RuH(PF₂)(PF₃)₂* → RuH(PF₃)₂* + PF₂* on Ru(0001) by harmonic transition-state theory on r²SCAN+rVV10//rev-vdW-DF2 (remark: the same calculation in rev-vdW-DF2 missed its lab check on barriers; a bond is so stretched that an adsorbate may be little more than its pieces; a ligand is bound by another atom than usual; the saddle has no imaginary mode on a rigid slab; an earlier saddle may be higher) => log10 of the backward rate constant in s⁻¹ (300 °C, per site at unit coverages) 8.1
AlN, Bi at the Al position, neutral defects, 1 × 10²⁰ cm⁻³, directionally averaged by PBEsol (partly with r²SCAN force constants) + T-matrix and Boltzmann transport (remark: the same calculation in r2SCAN missed its lab check) => lattice thermal conductivity at 300 K (with only the defect's mass change) 109 W/(m K), lattice thermal conductivity at 300 K (with only the defect's force-constant change) 126 W/(m K)
monoclinic O₂Zr, S at the O position, 3-fold Zr-coordinated O site, mean distance 2.09 Å, total magnetic moment 0 μB for q = 0 and 1 μB for q = -1 by hybrid DFT (HSE06) => mass-weighted displacement ΔQ between the charge states (0/-1) 1.68 amu^½ Å, largest displacement of an atom between the charge states (0/-1) 0.17 Å
tetragonal P42/nmc phase of HfO₂ with Gd (3.12% of cation sites) and Sc (3.12% of cation sites), charge-balanced by vacancies on 1.56% of the O sublattice, no applied stress, one SQS realization with cell contents Hf₃₀GdScO₆₃ by r²SCAN+rVV10 (remark: the tetragonal cell is distorted, and is tetragonal only on average) => volume per cation site 33.26 Å³
zinc-blende InAs (space group F-43m), interstitial Si, in the growth that favours it most, with chemical potentials relative to the elements of 0 eV for Si by r²SCAN+rVV10 with HSE06 band edges + a hydrogenic model with r²SCAN's band mass (remark: a lower state may be missing; not checked against measurements) => formation energy with Fermi level at valence band top (charge +1) 2.23 eV, formation energy with Fermi level at valence band top (charge 0) 2.66 eV
3C-CSi (space group F4̄3m, no. 216), interstitial H, lowest-energy structure taken separately for each charge by hybrid DFT (HSE06) (remark: not checked against measurements) => lowest principal value of the elastic dipole (positive if it expands the crystal) (charge +1, Fermi level at the valence band top) -1.3 eV, middle principal value of the elastic dipole (positive if it expands the crystal) (charge +1, Fermi level at the valence band top) 4.1 eV, highest principal value of the elastic dipole (positive if it expands the crystal) (charge +1, Fermi level at the valence band top) 5.1 eV
F atom loss from gas-phase TaF₄(NCO)⁻ to give TaF₃(NCO)⁻ by ωB97M-V//ωB97X-D3(BJ) (remark: not checked against measurements) => dissociation energy at 0 K 5.39 eV
Cu(111) (clean surface), reaction [CH3O3S]* + HfCp(NMe2)3 → NMe2* + [CH3O3S]Hf(C5H5)(NMe2)2 (HfCp(NMe2)3 = (cyclopentadienyl)tris(dimethylamido)hafnium) at a full inhibitor layer of methanesulfonic acid (bound by MeSO3H → CH3SO3* + ½ H2; 5.4 per nm²), supercell area of 1.48 nm² by r²SCAN+rVV10 (remark: not checked against measurements; a surface atom is drawn up, over an unknown barrier; the reference layer relaxed to a lower form) => reaction energy (from the separated reactants to the adsorbed products) 0.25 eV, reaction energy (from the separated reactants to the separated products) 0.91 eV
corundum (Al₂O₃), Ge-H pair (Ge_{Al}–Hᵢ), charge -1, spin 1/2, about C3 symmetry, nucleus: O with 4 Al at 1.88 to 1.99 Å and 1 H at 2.05 Å, 3.1 Å from the atom with the most spin, mean of 3 alike by hybrid DFT (HSE06) => net p spin on the atom (in its PAW sphere) 0.007 electrons
the aqueous reaction Si(NH2)(NHSiH3)3 + H3PO4 → SiH3(NH2) + Si(NH2)(NHSiH3)2(OP(O)(OH)2), undissociated molecules at 1 mol/L in pure water, no explicit solvent by DLPNO-CCSD(T)/CBS//B3LYP-D4 plus ωB97M-V/SMD solvation (remark: checked against only a few measurements) => Gibbs energy of reaction at 25 °C -60.9 kJ/mol
InGaZnO4 (space group P2/m), interstitial O, Ga and Zn ordered in rows, charge +1, spin 1/2, about Cs symmetry, nucleus: In with 6 O at 2.16 to 2.24 Å, 4.64 Å from the atom with the most spin by hybrid DFT (HSE06) (remark: the state is in doubt; the isotropic part lacks core polarization) => principal ¹¹⁵In hyperfine value (smallest in size) -9.90 MHz, principal ¹¹⁵In hyperfine value (middle in size) -10.4 MHz, principal ¹¹⁵In hyperfine value (largest in size) -10.6 MHz
diamond cubic Si (space group Fd-3m), B on Si's site next to interstitial Mn, charge 0, spin 2, about Cs symmetry, nucleus: Si with 4 Si at 2.35 to 2.42 Å and 1 Mn at 2.81 Å, 2.81 Å from the atom with the most spin, mean of 2 alike by hybrid DFT (HSE06) (remark: the isotropic part lacks core polarization) => principal ²⁹Si hyperfine value (smallest in size) -3.83 MHz, principal ²⁹Si hyperfine value (middle in size) -4.85 MHz, principal ²⁹Si hyperfine value (largest in size) -5.74 MHz
gas-phase dissociation SnCl3(NMe2) → SnCl3 + NMe2 by B2GP-PLYP-D3(BJ)//ωB97X-D3(BJ) (remark: not checked against measurements) => bond dissociation energy at 0 K 2.53 eV
dissociative (e,2e) reaction of gas-phase Ga(GeH₃)Cl₂ leading to neutral Ga(GeH₃)Cl and the Cl⁺ ion by ωB97M-V//ωB97X-D3(BJ) (remark: not checked against measurements) => thermochemical threshold energy at 0 K 17.21 eV
CSnTi₂ MAX phase, geometry optimized at the r²SCAN level by r²SCAN + Boltzmann transport with a constant mean free path (remark: this method missed its lab check; so anisotropic that a polycrystal's value can lie far from the mean) => ordinary weak-field Hall coefficient at 295 K (negative if electron-like) (field along a) -1.71 ×10⁻¹⁰ m³/C, ordinary weak-field Hall coefficient at 295 K (negative if electron-like) (field along c) -1.11 ×10⁻¹⁰ m³/C, ordinary weak-field Hall coefficient at 295 K (negative if electron-like) (averaged over directions) -1.51 ×10⁻¹⁰ m³/C
asymmetric 61.9° grain boundary (1 -5 5)/(-7 -1 1) (Σ17) in L12 Al3Li by DFT (PBEsol) (remark: not checked against measurements; sensitive to the k-points) => grain boundary energy 0.44 J/m²